Computed values

Formula; Symmetry; System; Functional; Result; measured
Be17Nb2; #166; -; r2SCAN; "modulus of rigidity (G) 162 GPa; elastic modulus 354 GPa"; shear modulus 143 GPa (hR19), Young's modulus 320 GPa (hR19)
AlCuTh2; #38; -; r2SCAN; V/N 24.7 A^3/atom; -
N5Si4; #12; compare: mixture; RPBE; "V0 (RPBE) 11.62 A^3/atom; formation energy computed using the RPBE functional -0.799 eV atom⁻¹"; -
Ho3Ni6Al2; Im-3m; -; r2SCAN; bulk modulus B0 112 GPa; -